DFT results

Formula  Symmetry  Theory  Result
YScW$_{2}$N$_{6}$  C2/c  HSE  theoretical least direct gap 3.04 eV; theoretical band gap with spin-orbit coupling 2.95 eV; theoretical least direct gap with spin-orbit coupling 3.03 eV
CsAgSnCl$_{6}$  P312  r2SCAN+rVV10  distance to the next valence band 0.00 eV
KLaZrO$_{4}$  P$\bar{4}$2$_{1}$m  r²SCAN  nearest neighbours (Zr–O) 1.90 Å; nearest neighbours (La–O) 2.32 Å; nearest neighbours (K–O) 2.67 Å
C$_{16}$H$_{16}$N$_{2}$  Cc  r2SCAN+rVV10  distance to the next valence band 0.00 eV
jarosite (KFe$_{3}$(SO$_{4}$)$_{2}$(OH)$_{6}$)  -  r2SCAN+U  magnetic moment 0.2 μB/atom
C$_{11}$H$_{12}$N$_{2}$O$_{2}$  P$\bar{1}$  r2SCAN+rVV10 shifted to the HSE06 gap  refractive index at 589 nm (at 48° from b) 1.56; refractive index at 589 nm (at 50° from c) 1.85; refractive index at 589 nm (at 44° from a) 1.98
PmYCl$_{3}$  C2/m  r2SCAN+rVV10  hole mass (along b) 1.5 m_e; hole mass (along a) 1.8 m_e; hole mass (normal to the ab plane) 48 m_e
Cr3Pt  Pm-3n  r²SCAN  wavelength (dip in reflectance) 560 nm; reflectance (dip in reflectance) 51 %
Sr$_{2}$MgAg$_{3}$  Cm  r²SCAN  volume 27 Å³/atom
Y$_{5}$AuZn$_{2}$  I4/mcm  r²SCAN  width of hyperbolic range 0.00 eV; mean interband ε2 from 800 to 2500 nm 46
Rb$_{2}$Na$_{2}$SeS  P4mm  r2SCAN+rVV10  electrons per atom (filled shells, Rb 4p) 6.0; band centre from the valence band top (filled shells, Rb 4p) -10.73 eV; electrons per atom (filled shells, Se 4p) 5.4; band centre from the valence band top (filled shells, Se 4p) -0.60 eV; electrons per atom (filled shells, S 3p) 5.4; band centre from the valence band top (filled shells, S 3p) -0.68 eV
C$_{9}$H$_{10}$N$_{2}$O$_{4}$  P$\bar{1}$  r2SCAN+rVV10  formation energy -0.3 eV/atom
ScZrCuZn  F-43m  r²SCAN  permittivity at 633 nm (ε1) -2.2; permittivity at 633 nm (ε2) 12
HfTiMnFe  F-43m  r²SCAN  site moments (Hf) -0.40 μB; site moments (Ti) -1.13 μB; site moments (Mn) 3.12 μB; site moments (Fe) 2.26 μB
Rb$_{2}$Ti$_{2}$Se$_{5}$  C2/c  r2SCAN+rVV10  theoretical least direct gap 1.37 eV
Dy$_{2}$Cu(SO$_{4}$)$_{2}$(TeO$_{3}$)$_{2}$  P$\bar{1}$  r²SCAN  elastic constant (C44) 37.0 GPa; elastic constant (C55) 50.8 GPa; elastic constant (C66) 32.4 GPa; elastic constant (C14) 7.8 GPa; elastic constant (C15) 1.2 GPa; elastic constant (C16) 11.5 GPa